DFT results

orthorhombic CoNiGeSi(010) surface (space group Pmn21), film thickness 5.3 Å by PET-OMat-S (machine-learned potential) => surface energy 1.80 J m-2
monoclinic GeSi3C3Sn(010) surface (space group Cm), film thickness 6.9 Å by GGA-PBEsol => surface energy 1.76 J m-2
L10 CoPt(110) surface (space group P4/mmm), film thickness 11.3 Å by MEAM (force field) => surface energy 2.38 J m-2
TaAs2 (space group C2/m), (001) surface, 13.5 Å film by GGA-PBEsol => surface energy 2.07 J m-2
rhombohedral Sb(0001) surface (space group R-3m), film thickness 18.4 Å by DFT-LDA (remark: doubtful: it includes the strain energy of another functional's geometry) => surface energy 0.34 J m-2
PdSbTe (space group P213), (001) surface, 6.6 Å film by GGA-PBE => surface energy 0.43 J m-2
hexagonal LiCuPb(11-20) surface (space group P63/mmc), film thickness 9.3 Å by GGA-PBE => surface energy 0.63 J m-2
tetragonal Nb5CN4(110) surface (space group I4/m), film thickness 19.7 Å by r2SCAN meta-GGA (remark: doubtful: it includes the strain energy of another functional's geometry) => surface energy 1.65 J m-2